First-principles data

BiSbSeTe2 (Imm2) (+1.5% uniaxial strain along [100]) was studied in PBE, where its distance from antimony to the furthest atom in its first coordination sphere equals 3.339 Å and its strain averaged over the two transverse directions equals -0.699 %.